Q: What does ωB97M-V//r2SCAN+rVV10 give for the etch step (*O)2SiF2 + F(g) → (*O)SiF3 + *O• (F• breaking the Si-O back bond, from the Si side; once the site has reacted with 1 HF) on α-cristobalite SiO2(101) with 4.9 F per nm² (1.63 nm² cell) (remark: not checked against measurements; a structure isn't fully relaxed)?
A: The binding energy of the reactant on the surface before reaction (negative if bound) is -0.11 eV.

Task: estimate the HSE06-D3(BJ)//r2SCAN+rVV10 with a ωB97M-V cluster correction result for the reaction Si-H* + Ti(NMe2)4 → Si-NMe2* + TiH(NMe2)3 (ligand's swap with surface hydrogen) on 2×1-reconstructed Si(100) surface with each dimer atom capped by a single hydrogen atom (simulation box cross-sectional area: 1.18 nm2) (remark: not checked against measurements).
Answer: reactant Ead (negative for exothermic adsorption) -0.73 eV, energy of the separated products relative to the separated reactants 0.32 eV, reaction energy ΔEr before product desorption, referenced to the separated reactants -0.40 eV and desorption energy of the gas-phase product 0.72 eV

Q: What does r2SCAN+rVV10 give for the reaction N-H* + GeMe4 → N-GeMe3* + CH4 (first ligand exchange) on β-Si₃N₄(0001) terminated with 6.0 NH₂ and 6.0 NH groups per nm² (simulation box cross-sectional area: 1.50 nm2) (remark: not checked against measurements)?
A: The reactant Ead (negative for exothermic adsorption) is -0.45 eV, the energy of the separated products relative to the separated reactants is -0.59 eV, the reaction energy ΔEr before product desorption, referenced to the separated reactants is -0.74 eV and the desorption energy of the gas-phase product is 0.15 eV.